Simulation summary

With PBE+D3(BJ), we obtain for trigonal ordered GaSe0.25S0.75 (P3m1) (+1.2% [1-100] uniaxial strain) an a-axis lattice constant of 3.680 Å, a unit cell dimension c of 15.54 Å, a density of 4.169 g/cm³, a mean nearest-neighbor separation of 2.389 Å, a shortest Se–neighbor distance in the first coordination shell of 2.450 Å and a longest center-to-vertex distance in the Se coordination polyhedron of 2.455 Å.